formula; symmetry; case; theory; remark; result
indium(I) oxide; Pn3̄m; -; PET-OMat-S (machine-learned potential); -; cell volume per atom 22.8 Å³ per atom
ZnCdTe2; P-4m2; +2.4% biaxial strain in the (001) plane; PET-OMat-S (machine-learned potential); without LO-TO splitting; ω_max(Γ) 155 1/cm